{"compound": "infinite-layer CaCuO2", "system": "neutral lithium in an interstitial position (Li_i), pure-element reservoirs, 32-atom supercell", "method": "HSE06", "remark": "doubtful: it includes the strain energy of another functional's geometry", "E_form [eV]": 0.23}
{"compound": "Ta3V3CrGa", "space_group": "R3, rhombohedral", "method": "HSE06", "cell volume per atom [Å^3/atom]": 14.9}